According to PBEsol, WRe<sub>3</sub>B<sub>8</sub> (#44) (biaxially strained by +1.2% in the (001) plane) has a lattice parameter along the a axis of 2.926 Å, a unit-cell edge length b of 15.23 Å, a unit-cell edge length c of 4.983 Å, a density ρ of 12.40 g/cc, a mean nearest-neighbour (NN) spacing of 1.956 Å and a d<sub>min</sub>(Re–first shell) of 2.238 Å.
According to PBEsol, TiWC (#156) has a lattice parameter along the a axis of 2.983 Å, a unit-cell edge length c of 4.792 Å, a density ρ of 10.96 g/cc and a mean nearest-neighbour (NN) spacing of 2.104 Å.
According to r2SCAN+D3(BJ), WMoP2I2 (Pmc21) (+1% uniaxial strain along [001]) has a lattice parameter along the a axis of 3.424 Å, a unit-cell edge length b of 12.65 Å, a unit-cell edge length c of 6.243 Å, a density ρ of 7.315 g/cc, a mean nearest-neighbour (NN) spacing of 2.524 Å and a d<sub>min</sub>(W–first shell) of 2.421 Å.
According to PBEsol, Co5Ni3SiGe3 (P3m1) has a lattice parameter along the a axis of 3.928 Å, a unit-cell edge length c of 9.919 Å, a density ρ of 8.979 g/cc and a mean nearest-neighbour (NN) spacing of 2.330 Å.
At the PBEsol level, FeCoNi (Pmm2) shows a lattice parameter along the a axis of 2.468 Å, a unit-cell edge length b of 3.484 Å, a unit-cell edge length c of 7.442 Å, a density ρ of 9.005 g/cc and a mean nearest-neighbour (NN) spacing of 2.438 Å.
At the PBE+U level, Cd<sub>2</sub>VO<sub>4</sub> (#95) shows a lattice parameter along the a axis of 6.491 Å and a unit-cell edge length c of 8.913 Å.
At the PBE+U level, Gd3Si2O8Cl (C2/c) shows a lattice parameter along the a axis of 14.07 Å, a unit-cell edge length b of 6.322 Å, a unit-cell edge length c of 8.685 Å and an interaxial angle β in the conventional cell of 98.30 degrees.
According to r2SCAN, Ba<sub>3</sub>ZrTi<sub>2</sub>O<sub>9</sub> (#25) has a lattice parameter along the a axis of 4.078 Å, a unit-cell edge length b of 12.10 Å, a unit-cell edge length c of 4.160 Å, a density ρ of 6.011 g/cc, a mean nearest-neighbour (NN) spacing of 2.125 Å and a d<sub>min</sub>(Zr–first shell) of 2.039 Å.